Calculated properties

1. GaRuSr4O8 in Cmmm, No. 65, Ga_i× defect, 28-atom cell: PBEsol (remark: not the ground state) total spin moment per cell 3 μB, maximum atom-resolved spin moment 0.864 μB
2. CaF2-type cobalt disilicide, Pt_Si defect, 1 in 16: r2SCAN lattice constant a 5.346 Å, doped-site bond distance d_avg, averaged over the 4 nearest neighbours 2.364 Å, volume change per atom 1.793 %
3. VMo3, (010) film, about 9 Å thick ({110} on the underlying cubic axes): HSE06 vacuum work function 4.66 eV
4. RhAs in Pnma, (100) surface, 14.1 Å film: PBEsol specific surface energy 1.76 J/m2
5. AlCdCuS3 in Cm, No. 8: PET-OMAD-S (machine-learned potential) (remark: without LO-TO splitting) highest optical phonon frequency at Γ 457 cm^-1
6. Zr2MgN3 in Pnma, No. 62: HSEsol electronic density of states near the Fermi level (within about 0.4 eV) 0.145 states/eV per atom
7. Cd2GeSe4 in I-4, neutral Cd interstitial, 35-atom cell, from the pure elements: PBEsol defect formation enthalpy ΔHf 1.38 eV
8. Ti5VC3 in Cmmm, Hf substituting for V, 1 in 4: mBEEF electronic density of states near the Fermi level (within about 0.4 eV) 0.617 states/eV per atom
9. Al3CuIr4 in Fmmm, No. 69: HSE06 volume 13.2 Å3/atom
10. ReMo3S4Se4 in Imm2, No. 44, Sc_Mo defect (next to 4 S and 2 Se), 1 in 6: r²SCAN+rVV10 (remark: doubtful: the average over energy may be far from the value at the Fermi level itself, and can even change the other way) electronic density of states near the Fermi level (within about 0.4 eV) 0.200 states/eV per atom
11. SnNi6TeSe in I4mm, No. 107, (100) slab, 7.4 Å film: LDA vacuum work function 4.67 eV
12. Al2Ni2Ru3Ti3 in Amm2, No. 38, (010) slab, 8.3 Å film: r2SCAN vacuum work function 4.60 eV
13. SnPb3Se2Te2 in P4mm, No. 99, Sn_Pb× defect (site 2 of 3), 32-atom cell, from the pure elements: r²SCAN+rVV10 defect formation enthalpy ΔHf 0.53 eV
14. SnAuAs, film with its surfaces parallel to the (11-20) planes, about 8 Å thick (on the ordered crystal's own axes), with Ag for the outermost Au: HSE06 electronic density of states near the Fermi level (within about 0.2 eV) 0.382 states/eV per atom
15. GaCu2Ti in Fm-3m, No. 225, Zn_Cu defect, 1 in 16: r2SCAN lattice constant a 5.976 Å, doped-site bond distance d_avg, averaged over the 8 nearest neighbours 2.625 Å, volume change per atom 0.659 %
16. Sr2PbO4-type cadmium stannate, (010) slab, 9.9 Å film: HISS calculated electronic band gap 2.98 eV
17. CoNbTe2 in P3m1, No. 156, nanosheet, 2 layers: HSE06+D3(BJ) (remark: doubtful) ionisation energy 5.24 eV
18. K3NiO2 in P41212, neutral H interstitial, 24-atom cell, from the pure elements: HSE06 (remark: doubtful: it includes the strain energy of another functional's geometry) defect formation enthalpy ΔHf 0.29 eV
19. VW3S5Se3 in P3m1, No. 156, H_i× defect, 36-atom cell: r2SCAN electronic density of states near the Fermi level (within about 0.4 eV) 0.097 states/eV per atom, spin polarisation in the vicinity of the Fermi level -21.78 %, total spin moment per cell 1.745 μB, maximum atom-resolved spin moment 0.501 μB
20. PbCdSn2Te4 in C2/m, (010) surface, 8.8 Å film: rev-vdW-DF2 (remark: doubtful: it includes the strain energy of another functional's geometry) specific surface energy 0.34 J/m2
21. AlZnAg2Y4 in R-3m, No. 166, (10-10) slab, 4.4 Å film: rev-vdW-DF2 vacuum work function 3.33 eV
22. ScInO in R-3m: GAM electronic density of states near the Fermi level (within about 0.2 eV) 0.342 states/eV per atom
23. Al4Pt7Ni in Pm, No. 6: TM (remark: doubtful: it includes the strain energy of another functional's geometry) mixing enthalpy with respect to Pnma Ni2Al and Pnma Pt2Al -8.210 meV atom⁻¹
24. MgZn5O6 in P2: HSE06 calculated largest gap near EF 2.808 eV, calculated electronic gap between occupied and empty levels 2.808 eV